Simulation summary

The (110) facet of Sr3Au2Sn [P4/mmm] (t_film = 5.4 Å) was studied in DFT-PBEsol (remark: doubtful), where its density of states within about 0.2 eV of the Fermi level equals 0.590 states/eV per atom. Within DFT-PBEsol, a substitutional Ga impurity at the Al site in Ti5Al2C3 [R-3m] (substitution level 1/8) is found to have a density of states within about 0.4 eV of the Fermi level of 0.352 states/eV per atom. Within DFT-PBEsol, a substitutional Cu impurity at the Ni site (next to 3 Fe and 9 Ni) in FeNi4 [R-3m] (substitution level 1/28) is found to have a density of states within about 0.4 eV of the Fermi level of 1.308 states/eV per atom, a spin polarisation near the Fermi level of -50.40 %, a net spin moment of the cell of 33.72 μB and a largest spin moment on one atom of 2.435 μB. Within r2SCAN+D3(BJ), Nb2ReWSe8 [Cm] is found to have a density of 7.875 g/cm³, a mean distance to the nearest neighbour of 2.531 Å, a lattice constant a of 11.66 Å, a lattice constant b of 6.723 Å, a lattice constant c of 7.471 Å and a β of the conventional cell of 121.3 °. Within EAM (force field), the (010) facet of TiW [Cmme] (t_film = 6.8 Å) is found to have a surface energy of 1.9 J/m2. Within DFT-r2SCAN, a neutral missing Rb atom (next to 4 As, 2 Cs, 4 Cu and 5 Rb) in CsRb3Cu2As2 [Pm] (32 atoms/cell) is found to have a net spin moment of the cell of 1 μB and a largest spin moment on one atom of 0.053 μB. A substitutional Ca impurity at the Na site in RbNa2AuO2 [Pnnm] (substitution level 1/16) was studied in GAM (remark: doubtful), where its net spin moment of the cell equals 0.250 μB and its largest spin moment on one atom equals 0.013 μB. CrTaF6 [P4/mmm] was studied in DFT (LDA), where its net magnetic moment equals 0.3 μB/atom. Hf3ZrIn3 [P6_3/m] was studied in r2SCAN+SOC, where its density of states within about 0.4 eV of the Fermi level equals 0.650 states/eV per atom. The (100) facet of AlB2P2As [C2] (t_film = 15.4 Å) was studied in vdW-DF3-opt1 (remark: doubtful: it includes the strain energy of another functional's geometry), where its surface energy equals 1.4 J/m2. HfZr2 [P6/mmm] was studied in DFT-HSE06, where its theoretical band gap equals 0.0 eV. In experiments on HfZr2 (phase not stated), the band gap is 0 eV (a metal, no gap). La2GaAl4Si [Amm2] was studied in DFT-r2SCAN, where its volume equals 22 Å³/atom.